Simulation summary

| compound | space group | case | functional | remark | result |
|---|---|---|---|---|---|
| Al4Sb3As | P-43m | F on As's site, an ordered alloy | r²SCAN+rVV10 with HSE06 band edges | - | zero phonon line (electron capture at charge +2) 0.86 eV; relaxation energy (electron capture at charge +2) 0.28 eV; mean phonon energy (electron capture at charge +2) 13 meV; lower bound on the Huang Rhys factor (electron capture at charge +2) 21.3; classical barrier to nonradiative capture (electron capture at charge +2) 0.30 eV; emission width at 300 K (electron capture at charge +2) 0.29 eV |
| InAl3P4 | P-43m | Mn on Al's site, an ordered alloy | DD-RSH-CAM | this method missed its lab check on levels | zero phonon line (electron capture at charge 0) 2.08 eV; relaxation energy (electron capture at charge 0) 0.14 eV; mean phonon energy (electron capture at charge 0) 33 meV; lower bound on the Huang Rhys factor (electron capture at charge 0) 4.3; classical barrier to nonradiative capture (electron capture at charge 0) 6.43 eV; emission peak if radiative (electron capture at charge 0) 1.93 eV |